Formula; System; Functional; Remark; ¹¹⁵In quadrupole coupling C_Q (eQV_zz/h) [MHz]; Electric-field-gradient (EFG) asymmetry η
amorphous-phase InGaZnO4; "In atom (neighbours O at 2.06, 2.09, 2.11, 2.17 and 2.18 Å; nearest metal Ga at 2.91 Å; 2.55 Å from the defect) at interstitial H (charge +1; as a hydroxyl; nearest metals In at 2.6 Å, In at 2.6 Å, In at 2.8 Å, Ga at 3.3 Å and In at 3.3 Å)"; DFT-r2SCAN; "such values missed their lab check, which had only other elements; a learned potential made the glass"; 286; 0.54